Computed values

Formula & Symmetry & System & Functional & d$_{min}$(P-Al) [Å] & P–vacancy distance (vacancy on the nearest ideal Pt site) [Å] \\
\hline
PtAl2 & Fm-3m & P trapped at a vacancy of Pt, P next to 8 Al & r2SCAN & 2.61 & 0.00 \\